Compound; Functional; Remark; ΔEf [CH4(g)/NH3(g)/SiH4(g)/H2(g) reference] [eV]
[CH3][N]1[Si]2[N]([CH3])[C]12[CH3] adsorbed on Co(0001); RPBE//rev-vdW-DF2; the same calculation in rev-vdW-DF2 missed its lab check; 4.15